Calculated properties

formula; system; method; remark; E_segr vs the same defect in bulk Al3Sc (<0 = bound) [eV]
diffusion of the pair of substitutional P and a vacancy on Al sites along the coincidence interface of Al3Sc(111) with O-terminated α-quartz SiO2(0001); 3:4 coincidence cell, rotation angle 30°, SiO2 strained by 1.7% and 1.7%; r²SCAN; "this method missed its lab check; an idealized interface; a lower structure may exist"; -3.05